Calculated properties

Q: What does HSE06 give for the (010) surface of Sc3InGaN5 (space group Imm2) (4.5 Å film)?
A: The calculated smallest direct gap is 2.266 eV.

Q: What does HSE06 give for the (100) Rb₂CdFCl₃ surface (space group Immm) (11.1 Å slab)?
A: The calculated smallest direct gap is 5.033 eV.

Q: What does HSEsol give for a sheet of SbGaTe3 (space group P21/m) (2 layers)?
A: The calculated smallest direct gap is 0.855 eV.

Q: What does HSE06 give for the (100) surface of sodium chromate(VI) (Na₂CrO₄) (space group I4̄2m) (8.3 Å slab)?
A: The calculated smallest direct gap is 4.302 eV.